Simulation summary

* monoclinic zirconium oxide in P21/c, complex of an interstitial fluorine atom and a silicon atom occupying a zirconium lattice site: DFT-HSE06 (remark: some electrons of Si_Zr–F_i(-3) may be the host's own; Si_Zr–F_i can rearrange into a lower defect; some electrons of Si_Zr(-2) may be the host's own; F_i can rearrange into a lower defect) binding energy (positive if they attract) (Si_Zr(-2) + F_i(-1) → Si_Zr–F_i(-3)) 0.10 eV